Simulation summary

amorphous Ga-Zn oxide (Ga:Zn = 5:1), O atom (neighbours Ga at 1.83 Å (which has 4 O), Ga at 1.93 Å (4 O), Ga at 2.13 Å (5 O), Zn at 2.24 Å (4 O)), defect-free, quenched sample 1
functional: r2SCAN ΔSCF
remark: not checked against measurements; a learned potential made the glass
XPS chemical shift ΔEb of the O 1s level relative to its mean in the defect-free film: 0.34 eV

InGaZnO4 [P2/m], Li on Zn's site next to a vacancy of O, Ga and Zn ordered in rows, charge -1, on the O site with 1 Zn at 1.98 Å and 3 In at 2.15 to 2.17 Å, atom: O with 2 Ga at 1.86 to 2.10 Å, 1 Li at 1.92 Å and 1 Zn at 1.95 Å, 1.9 Å from the defect
functional: HSE06 ΔSCF on r2SCAN geometries
remark: such values missed their lab check
O 1s binding energy shift with respect to the corresponding site in the pristine bulk: -0.71 eV
O 1s core-level binding energy shift relative to the average over O sites in the perfect crystal: -0.65 eV